Simulation summary

(CPSF6)(C2PF6)(C2SF6)14 (P1) by r²SCAN+rVV10 => formation energy from the elements -1.19 eV per atom
Fe3Al (P4/mmm) by r2SCAN => largest local moment 2.76 Bohr magnetons, spontaneous magnetization 1.77 T, spin polarization ratio at the Fermi energy (absolute value) 24 %, min(E_non-FM) − EFM 35 meV per magnetic atom [expt.: Fe3Al (D03, Fm-3m): ordered moment = 2.14 μB (for Fe, the other Fe site, not Fe1); Fe3Al (Fm-3m): saturation magnetisation = 1.1 T (293 K)]
monoclinic Se8S (C2) by r2SCAN => net magnetization 0.00 μB/atom
La4Co3Si3 (Amm2) by r2SCAN (remark: the magnetic order is undecided) => net magnetization 0.01 μB/atom
triclinic GdLu7Mo11O48S (P1) by r2SCAN => volume 19.6 A^3/atom
trigonal Ba3ZnTa2O9 (barium zinc tantalate) (P-3m1) by HSEsol => calculated minimum direct band gap 5.16 eV, theoretical density 8.15 g/cm3, energy relative to competing phases -48 meV atom⁻¹ [expt.: density = 7.944 g/cm³ (hexagonal perovskite, ceramic, X-ray density)]
Ta2CSb2 (P-3m1) by r2SCAN => incompressibility 52 GPa
BiPdO4 (Cmmm), (201) surface by r2SCAN => surface energy σ 0.92 J/m²
BaSrPdTiO6 (F-43m) by r2SCAN => incompressibility 175 GPa
rhombohedral TlSbTe2 (thallium antimony telluride) (R-3m), (10-17)-oriented surface by r2SCAN => ΔE_ads of undissociated H2O at the r²SCAN level -0.30 eV
tetragonal Ga11Os20Hf14 (I4/m) by r2SCAN => theoretical density 16.38 g/cm3, energy relative to competing phases 6 meV atom⁻¹, cohesive energy per atom 6.85 eV per atom, total DOS at the Fermi energy 0.09 per eV per atom
YPaO4 (I41/amd) by HSE06 => calculated minimum direct band gap 4.70 eV
tetragonal ordered In0.75Al0.25N (I-42m) by r²SCAN+rVV10 => theoretical density 6.34 g/cm3, energy relative to competing phases 33 meV atom⁻¹, cohesive energy per atom 4.36 eV per atom
cubic BiGa8As7 (F-43m), (110)-oriented surface by band alignment (HSE06, as a correction to r²SCAN+rVV10) => energy difference EC − E(H⁺/H₂) at pH 7 (HSE06, vacuum scale) -0.23 eV, band-edge overpotential for oxygen evolution χ(O₂) at pH 7 (HSE06) -0.36 eV, minimum HSE06 band-edge margin of the lowest-energy surface for straddling the water redox potentials at neutral pH -0.36 eV
tetragonal Co5Ta4Sb5 (I-4) by r2SCAN => calculated bandgap energy 1.24 eV
tetragonal SiSe2 (silicon diselenide) (I-42d), (211)-oriented surface by r2SCAN (remark: perhaps lowered by a distortion) => surface energy σ 0.10 J/m²